compound	system	method	remark	result
GaN	(Vac_Ga–Vac_N) defect complex, net spin moment: 2 μB for charge +2, 1 μB for charge +1	r²SCAN	from an extrapolated curve; such barriers missed their lab check, and real ones can be far lower	ΔEb for electron capture, q = +2 (classical, from potential energy curves along the configuration coordinate) 2.38 eV
gas-phase dissociative ionization e⁻ + B(CH2Ph)Cl2 → BCl2 + CH2Ph⁺ + 2 e⁻	-	ωB97M-V//ωB97X-D3(BJ)	not checked against measurements	minimum energy thermochemically required for the reaction at 0 K 11.20 eV
interstitial O in loosely packed, low-density amorphous InGaZnO4 (5.53 g/cm³)	at a site where it rests at charge 0 as a peroxide ion, with O bonded to In at 2.29 Å, In at 2.29 Å, and O bonded to In at 2.12 Å, In at 2.22 Å, In at 2.31 Å, Fermi level at the conduction band minimum, against ½O2	HISS	a learned potential made the glass; not checked against measurements, and a related check on crystals missed; a single hole may be bound too weakly; one site in one model	E_f (q = -1) -0.26 eV
one Ca atom on free-standing pristine monolayer 1T-PtSe2	-	HSE06+rVV10 on r²SCAN+rVV10 geometries	the same calculation in r2SCAN+rVV10 missed its lab check	adsorption energy at the most stable site, relative to the isolated atom (positive = bound) 2.69 eV
O2_i molecule in a-In-Ga-Zn-O at an In:Ga:Zn atomic ratio of 10:1:1	void-adjacent site, q = 0 geometry: triplet O2, d(O–Zn) = 2.32 Å, no metal bond on the second O, EF = E_CBM, referenced to gas-phase O2	HSE06	a learned potential made the glass; not checked against measurements, and a related check on crystals missed; without dispersion; one site in one model	E_f (q = 0) 0.62 eV; E_f (q = -1) 0.31 eV; E_f (q = -2) 0.37 eV
unsupported (011) nanosheet comprising 7 cationic layers of orthorhombic Pbcn-ZrO2	indexing cell: 5.0 × 5.6 × 5.2 Å, adsorbates: none	r²SCAN+rVV10	this method missed its lab check; the Pbcn crystal isn't quite a minimum; the film left that phase as it relaxed, and what it became depends on the search	Δd_1,2/d_bulk (cation layers counted from the surface, average of both surfaces) -22.2 %; Δd_2,3/d_bulk (cation layers counted from the surface, average of both surfaces) 2.5 %; Δd_3,4/d_bulk (cation layers counted from the surface, average of both surfaces) -6.4 %
SrTiO3 with the perovskite structure	(001) film clamped to the lattice of SrNbO3, space group Ima2	LDA	not checked against measurements	strain energy relative to the unstrained cell 89.3 meV per formula unit; average in-plane stress (tensile positive) 6.9 GPa; applied biaxial strain (positive for tension) 3.19 %
bare Ru(0001)	isopropoxodimethylaluminium adsorbed on a full inhibitor layer of acetic acid (bound by AcOH → C2H3O2* + ½ H2; 7.6 per nm²), 1.57 nm² cell	transition-state theory on rev-vdW-DF2//r²SCAN+rVV10	not checked against measurements; the inhibitors move aside, over an unknown barrier; with estimated vibrations	Arrhenius activation energy Ea,des for desorption of the intact molecule, T = 250 °C 0.83 eV; lg(k_des/s⁻¹), molecular desorption, T = 150 °C 9.7; lg(k_des/s⁻¹), molecular desorption, T = 250 °C 11.6; lg(k_des/s⁻¹), molecular desorption, T = 350 °C 12.9
gaseous BCl2(OPh)⁻	doublet, anion of: dichloro(phenoxy)borane	ωB97X-D3(BJ)	-	shortest central atom–ligand distance d(B–Cl) 1.852 angstrom; longest center-to-ligand B–Cl distance 1.881 angstrom; B–O separation 1.440 angstrom; angle Cl-B-Cl 111 degrees; θ_min(Cl–B–O) 109 degrees; largest chlorine–boron–oxygen bond angle 113 degrees
TiBr2_ad + H_ad → TiBr_ad + HBr_ad on TiSi(210) (Si-terminated, b < c < a)	-	harmonic transition-state theory on r²SCAN+rVV10//rev-vdW-DF2	the same calculation in rev-vdW-DF2 missed its lab check on barriers; the saddle is mainly another motion than the bond's breaking	log10 of the forward reaction rate per site in s⁻¹ at unit coverages and 200 °C -12.4; log10 of the forward reaction rate per site in s⁻¹ at unit coverages and 300 °C -7.6; log10 of the forward reaction rate per site in s⁻¹ at unit coverages and 400 °C -4.3; log10 of the reverse rate coefficient in s⁻¹ per surface site at 300 °C, for unit coverages of the reacting species 11.2
(101)-oriented alpha-cristobalite SiO2 with 4.9 Q3 Si-OH surface sites per nm²	band of the bend of OH bonded to Si (mixed with the Si-O stretch of OH bonded to Si; motion of the slab's own bonds; the higher in wavenumber of 2 such; one mode per cell) at the reacting site after the step O-HfCl3* + H2O → O-HfCl2(OH)* + HCl (earlier: HfCl4 binds at O-H and loses Cl as HCl), supercell cross-section 1.6 nm²	rev-vdW-DF2	such values missed their lab check in r2SCAN+rVV10; the product may have lower forms	harmonic frequency 978 cm^-1
indium gallium oxide (amorphous, 3 In per 1 Ga)	Ga atom (with a share of the trapped electrons; neighbours O at 1.94 and 1.94 Å; H at 1.76 Å; nearest metal In at 2.77 Å; 1.76 Å from the defect) at an O vacancy holding one H (charge -1; as H on metal; the missing O was bonded to 3 In and 1 Ga; nearest metals In at 2.1 Å, Ga at 2.2 Å, In at 2.5 Å, In at 2.7 Å and In at 3.7 Å)	LAK ΔSCF on r²SCAN geometries	not checked against measurements; a learned potential made the glass; it may ionize in a larger cell; metals trap two of the electrons, and in HSE06 such forms are almost never as stable as charge +1; without the cell's charged background, about 0.2 eV higher per unit of positive charge	EB(Ga 2p) − ⟨EB(Ga 2p, defect-free film)⟩ -0.66 eV
lone Ru atom adsorbed on Cu(110) with both in-plane lattice constants expanded by 3%	-	transition-state theory on r²SCAN+rVV10	not checked against measurements; the adatom is metastable, as it's lower once it enters or rearranges the surface; the prefactor is assumed, and may be tenfold off	per-path rate constant for adatom exchange with a surface atom at 25 °C 130000 s⁻¹; per-path rate constant for adatom exchange with a surface atom at 100 °C 3.7e+06 s⁻¹; per-path rate constant for adatom exchange with a surface atom at 250 °C 1.7e+08 s⁻¹; per-path rate constant for adatom exchange with a surface atom at 400 °C 1.4e+09 s⁻¹
iron–tellurium neutral-atom pair in isolation	state: lowest found, energy reference: free atoms	scalar-relativistic PBE0	not checked against measurements	pair potential V(r) at r = 0.7 Å 644.5 eV; pair potential V(r) at r = 0.8 Å 397.8 eV; pair potential V(r) at r = 0.9 Å 253.2 eV; pair potential V(r) at r = 1 Å 162.6 eV; pair potential V(r) at r = 1.1 Å 103.2 eV; pair potential V(r) at r = 1.2 Å 66.22 eV
CH3NCH(a) → CH3NC(a) + H(a) on RhAl(110)-Al/Rh	-	optB88-vdW//rev-vdW-DF2	not checked against measurements	reaction energy with each species adsorbed separately 0.05 eV
amorphous In-Ga-Zn oxide (In:Ga:Zn = 2:1:2)	In atom (neighbours O at 2.08, 2.13, 2.14, 2.14 and 2.16 Å; nearest metal Ga at 3.12 Å; 4.3 Å from the defect) at an O vacancy (charge +1; the missing O was bonded to 1 In and 2 Ga; nearest metals Ga at 1.6 Å, Ga at 2.0 Å, In at 2.5 Å, Zn at 3.4 Å and Zn at 3.5 Å)	r²SCAN	not checked against measurements; a learned potential made the glass; the structure isn't a minimum in HSE06; it may ionize in a larger cell; this method's Ga and In couplings were 30 to 70% too small in two measured radicals; the isotropic part lacks core polarization; this form is never the stable one in HSE06	isotropic hyperfine interaction with the indium-115 nucleus 84.7 MHz; principal hyperfine parameter Aii of ¹¹⁵In (smallest in magnitude) 83.2 MHz; second-strongest principal hyperfine coupling to the indium-115 nucleus 83.6 MHz; ¹¹⁵In hyperfine coupling tensor principal component (largest in magnitude) 87.4 MHz
wurtzite-type AlN with boron substituted on 8.33% of the cation sites	fully relaxed Al44B4N48 supercell, one special quasi-random structure	LDA	-	longitudinal wave velocity along the c axis at constant electric displacement 11.09 km s⁻¹
the gas-phase dissociative electron attachment e⁻ + GaMe2Br → GaMe2⁻ + Br	-	PBE0-D3(BJ)//ωB97X-D3(BJ)	not checked against measurements	minimum energy thermochemically required for the reaction at 0 K 3.22 eV
amorphous In-Ga-Zn oxide (In:Ga:Zn = 4:2:3)	O atom (bonded to 1 In, 1 Ga and 1 Zn; 2.95 Å from the defect) at an O vacancy holding two H (charge +2; as one H on metal and a hydroxyl; the missing O was bonded to 3 In and 1 Zn; nearest metals In at 2.0 Å, Zn at 2.1 Å, In at 2.3 Å, In at 2.7 Å and Ga at 3.1 Å)	LAK on r²SCAN geometries	such values missed their lab check; a learned potential made the glass	¹⁷O quadrupolar coupling constant C_Q 4.90 MHz
InAs	Ca_In, defect charge -1, concentration 1e20 cm⁻³, carrier-phonon scattering not included	r²SCAN + T-matrix and Boltzmann transport	this method missed its lab check on dopants that give free carriers; the host's gap nearly or wholly closes in this functional	κ_lat at room temperature with the defects modeled as pure mass disorder 20.1 W m⁻¹ K⁻¹
hydroxylated bixbyite Y2O3(111), with 3.1 bridging OH per nm²	reaction OH* + EtSH → SEt* + H2O (surface group's replacement), 1.94 nm² cell	rev-vdW-DF2//r²SCAN+rVV10	not checked against measurements; the product isn't quite the equation's; the saddle may be that of another motion	Ea from the adsorbed state 0.14 eV; saddle-point energy relative to the separated reactants -0.60 eV; barrier for the back reaction of the adsorbed products 0.12 eV; maximum uphill energy along the full pathway through desorption, from any state to any later one 0.56 eV
reaction AlHF(g) + e⁻ → AlH⁺(g) + F(g) + 2e⁻	-	B2GP-PLYP-D3(BJ)//ωB97X-D3(BJ)	not checked against measurements	minimum energy thermochemically required for the reaction at 0 K 13.41 eV
reaction HCl* + O* → OH* + Cl* on Ni/Si-terminated NiSi(010) (axes b < a < c)	-	optB88-vdW//rev-vdW-DF2	not checked against measurements	reaction energy with each species adsorbed separately -1.02 eV
diamond (C)	Br_C, +1 charge state, excluding phonon scattering by free carriers	PBEsol (partly with r²SCAN force constants) + T-matrix and Boltzmann transport	the same calculation in r2SCAN missed its lab check on dopants that give free carriers; rough, as it's largely extrapolated to long waves; from a small supercell, whose images affect the defect strongly; the force constants are rough	lattice thermal conductivity at room temperature for a defect concentration of 1 × 10²¹ cm⁻³ 119 W m⁻¹ K⁻¹